Simulation summary

[ωB97X-D3(BJ)] gaseous HfCpBr⁻, doublet, anion of: bromo(cyclopentadienyl)hafnium: shortest central atom–ligand distance d(Hf–C) = 2.461 Å, longest centre–ligand distance r_max(Hf–C) = 2.583 Å, internuclear separation R(Hf–Br) = 2.553 Å, angle between the Hf–Br bond and the Hf–Cp centroid vector = 178 degrees
[PBEsol] B3-type AlN with Sc at 27.1% cation-site occupancy, stress-free, Al35Sc13N48 SQS supercell, one configuration: a-axis lattice constant = 4.504 Å
[r2SCAN+rVV10] aminated monoclinic HfO2(001) with 3.8 × 10¹⁴ cm⁻² bridging NH2 and 3.8 × 10¹⁴ cm⁻² bridging OH, surface Hf atom (bonded to 5 O and N, and to Br of the adsorbate; 1.2 Å below the adsorbate-free surface's top heavy atom) beside reacted HBr (split into Br (on Hf) and H (on O)), surface concentration Γ = 0.95 nm⁻² (remark: the surface is metastable, as it has a lower form; other products may be lower): smallest bonded Hf–O distance = 1.99 Å, distance from Hf to its farthest bonded O neighbor = 2.26 Å, bonded Hf–N distance = 2.22 Å, surface–adsorbate Hf–Br bond length = 2.94 Å
[r2SCAN+rVV10] H:In0.5Ga0.5P(001)-2×2, reaction GaCH3(g) + H* → GaH(CH3)* (insertion in a surface bond) at a surface P atom, 1 H atom per dimer, A_cell = 1.28 nm² (remark: one random arrangement of the alloy): new Ga-P bond length in the product = 2.42 Å, new Ga-H bond length in the product = 1.54 Å
[r²SCAN] Σ3 (111)[1-10] symmetric tilt CSL boundary in CsCl-type RuAl with Al substituted by Cu, Al-site substitution at the loosest site, GB area per solute 0.62 nm² (remark: not checked against measurements): solute binding energy relative to a substitutional site in bulk RuAl, negative if bound = -0.65 eV
[r²SCAN] O impurity at the Σ5 (210)[001] symmetric tilt grain boundary in face-centered cubic Cu, best interstitial site found, one segregated atom per 0.86 nm² of boundary plane (remark: this method missed its lab check): segregation energy with respect to the interstitial solute in bulk Cu (negative if bound) = -1.14 eV
[r2SCAN+rVV10] O-deficient orthorhombic Pca2_1 ZrO2 with uncompensated vacancies on 4.69% of the O sites, stress-free Zr32O61 supercell, uniform ferroelectric switching through the tetragonal phase (remark: not checked against measurements): polarization switching barrier = 43.5 meV per formula unit, energy difference between the reversed and initial states at fixed dopant positions = 0.0 meV per formula unit, half the switched polarization along c = 56.9 μC/cm2
[scalar-relativistic r2SCAN] system of two uncharged Ge atoms in free space, lowest electronic state found, relative to the separated-atom limit (remark: not checked against measurements): interaction energy ΔE_int at 1.2 Å = 38.93 eV, interaction energy ΔE_int at 1.3 Å = 24.09 eV, interaction energy ΔE_int at 1.4 Å = 14.50 eV, interaction energy ΔE_int at 1.5 Å = 8.231 eV, interaction energy ΔE_int at 1.6 Å = 4.135 eV, interaction energy ΔE_int at 1.8 Å = -0.199 eV
[ωB97X-D3(BJ)] gas-phase reaction Hf(CH3)2Cp2 + B(OH)(OSiH3)2 → Hf(OB(OSiH3)2)(CH3)2Cp + CpH, second reactant: a molecular model of boron's hydroxyl; surface modeled: silica: reaction entropy change ΔS at 298 K and a pressure of 1 bar = 21.7 J/(mol K), ΔZPE_rxn = -10.0 kJ/mol
[r2SCAN+rVV10] clean Mo(110), MoOCl4 adsorbed on a full inhibitor layer of butanethiol (bound by BuSH → C4H9S* + ½ H2; 5.9 per nm²), simulation cell cross-section 1.54 nm² (remark: not checked against measurements; it binds more strongly between the inhibitors; the adsorbed precursor is ionized, so this holds only at about one per cell): E_ads of the molecule (negative = bound) = -2.08 eV
[RPBE//rev-vdW-DF2] reaction 4 RuSi(s) + Ru(Me-amd)2(CO)2(g) → Si3N4(s) + SiO2(s) + 5 Ru(s) + 11/2 C(s) + 9/2 CH4(g), Me-amd: N,N'-dimethylacetamidinate (remark: this method missed its lab check, putting depositions too far uphill): reaction energy from total electronic energies = -9.38 eV, ΔrG at 200 °C, pi = 1 bar for every gas = -10.67 eV, ΔrG at 300 °C, pi = 1 bar for every gas = -10.87 eV, ΔrG at 400 °C, pi = 1 bar for every gas = -11.06 eV
[r²SCAN] Al substituting for Cu at the (211) twin boundary in θ-CuAl2, with 1.36 solute atoms per square nanometre (remark: may include another fault beside the boundary): minimum Al-Cu distance = 2.37 Å, min. Al-Al interatomic distance, d_min = 2.66 Å, Bader-analysis charge state of the aluminum solute (negative = electrons gained) = 0.89 e, extra boundary-normal displacement of the grains compared with the clean boundary (positive = expansion) = 0.03 Å